Computed values

At the r²SCAN level, an In atom (bonded to 6 O; to 5 O without the defect; 3.83 Å from the defect) at interstitial H (charge -1; as H on metal; nearest metals Ga at 1.7 Å, Zn at 1.8 Å, Zn at 2.1 Å, Zn at 3.3 Å and Ga at 3.7 Å) in a-InGaZnO4 at a low density of 5.53 g/cm³ (remark: such values missed their lab check, which had only other elements; a learned potential made the glass; usually not the lowest form at this charge; includes a lasting rearrangement of the glass; the sign means little, as η is near 1) shows a C_Q(¹¹⁵In) of -241 MHz and a quadrupolar asymmetry parameter η_Q of 0.90.
At the ωB97M-V/SMD//B3LYP-D4 with no outer waters level, the aqueous conversion of [CoCl2(H2O)4] (octahedral, quartet) to [CoCl2(H2O)2] (tetrahedral, quartet) (balanced with H2O(l)) (remark: not checked against measurements) shows a standard Gibbs free energy change at 25 °C of 2.2 kJ mol⁻¹.
According to r2SCAN-D4//ωB97X-D3(BJ), the gas-phase ion-pair formation e⁻ + Ru(CO)3(NMe3) → Ru(CO)2(NMe3)⁻ + CO⁺ + e⁻ (remark: not checked against measurements) has a thermochemical reaction threshold ΔE(0 K) of 15.02 eV.
According to HSE06 on r2SCAN+rVV10 geometries, a free-standing (110) film of 8 cation layers cut from monoclinic (P21/c) HfO2 (with 1 × (O replaced by NH) on each face per 38 Å² cell) (remark: not checked against measurements; sensitive to the arrangement of H) has an abs(E_vac(top face) − E_vac(bottom face)) of 0.00 eV and an ionization energy shift with respect to the bare film (referenced to the bulk band edge, average of both faces) of -0.29 eV.
At the HSE06 level, La3Ga (Pm-3m) (r2SCAN structure) (remark: the lattice has imaginary phonons at 295 K in one or more functionals) shows a ρ₀λ figure of merit in the constant-mean-free-path approximation of 11.2 ×10⁻¹⁶ Ω m².
At the r²SCAN level, an In atom (bonded to 5 O; 3.00 Å from the defect) at interstitial H (charge -1; as a hydroxyl; nearest metals In at 2.9 Å, In at 2.9 Å, In at 2.9 Å, In at 3.0 Å and In at 3.0 Å) in In2O3 in the amorphous state (remark: such values missed their lab check, which had only other elements; a learned potential made the glass; it may ionize in a larger cell; metals trap two of the electrons, and in HSE06 such forms are almost never as stable as charge +1; includes a lasting rearrangement of the glass) shows a C_Q(¹¹⁵In) of 205 MHz and a quadrupolar asymmetry parameter η_Q of 0.82.
At the r2SCAN+rVV10 level, wurtzite AlN with Be on 2.08% of the cation sites and O on 2.08% of the anion sites (stress-free, one quasi-random Al47BeN47O cell, uniform polarization reversal through the layered hexagonal structure) shows a volume per cation site (TS) of 19.48 Å3, a c/a ratio at the saddle point of 1.299 and a calculated band gap (at the transition state) of 3.93 eV.
According to r2SCAN+rVV10 on rev-vdW-DF2 geometries, an ordered monolayer of the carboxylic acid C3H6O2 (R-COOH → RCOO* + ½ H2, R = ethyl) on pristine (110) facet of W (coverage 3.54 molecules nm⁻², 1 per surface cell) (remark: this kind of calculation missed its lab check; such changes were mostly too negative; a carboxylate has bent over, and binds through its carbon too) has a work function difference (coated minus uncoated) of -1.52 eV.
According to r2SCAN+rVV10, the reaction Si-H* + MoOCl4 → Si-MoOCl3* + HCl (ligand exchange on a hydrogen-ended surface) on Si(100)-(2×1), with one H on each dimer atom (1.18 nm² cell) (remark: not checked against measurements; a more strongly bound state lies off this path) has an adsorption energy before reaction (negative if bound) of -0.75 eV.
According to r²SCAN, an O atom (bonded to 3 In and 1 Ga; 3.19 Å from the defect) at an O vacancy (charge +2; the missing O was bonded to 2 In, 1 Ga and 1 Zn; nearest metals Ga at 2.3 Å, In at 2.3 Å, In at 2.5 Å, Zn at 2.7 Å and In at 3.6 Å) in amorphous In-Ga-Zn-O (In:Ga:Zn = 4:1:1) (remark: not checked against measurements; a learned potential made the glass; includes a lasting rearrangement of the glass; without the cell's charged background, about 0.2 eV higher per unit of positive charge; with the core hole its sign may differ) has an O 1s binding energy shift in the initial-state approximation, relative to the O mean in the pristine film of -0.06 eV and an initial-state contribution to the O 1s binding energy shift, referenced to the same atom with no defect present of 0.05 eV.
According to r²SCAN, an O atom (bonded to 3 Ga; 3.93 Å from the defect) at interstitial H (charge +1; as a hydroxyl; nearest metals In at 2.5 Å, Ga at 2.5 Å, In at 2.6 Å, Ga at 3.0 Å and Ga at 3.0 Å) in amorphous In-Ga-Zn-O (In:Ga:Zn = 1:2:1) (remark: not checked against measurements; a learned potential made the glass; includes a lasting rearrangement of the glass; without the cell's charged background, about 0.2 eV higher per unit of positive charge; with the core hole its sign may differ) has an O 1s binding energy shift in the initial-state approximation, relative to the O mean in the pristine film of 0.54 eV and an initial-state contribution to the O 1s binding energy shift, referenced to the same atom with no defect present of 0.06 eV.
According to transition-state theory on HSE06-D3(BJ)//r2SCAN+rVV10, the reaction O-H* + MoO2Cl2 → O-MoO2Cl* + HCl at a full inhibitor layer of (dimethylamino)trimethylsilane (bound by SiMe3(NMe2) + H* → SiC3H9* + C2H7N; 3.4 per nm²), less one molecule per cell, on amorphous TiO2 film surface with an areal OH density of 4.1/nm² (10 Pa gas pressure, 1.46 nm² cell) (remark: not checked against measurements; one patch of a glass that a learned potential made; with estimated vibrations) has a common logarithm of the net per-site reaction rate in s⁻¹ at 250 °C, competition from other reactions ignored of 1.5, a common logarithm of the net per-site reaction rate in s⁻¹ at 400 °C, competition from other reactions ignored of 0.8 and a common logarithm of the net per-site reaction rate in s⁻¹ at 550 °C, competition from other reactions ignored of 0.4.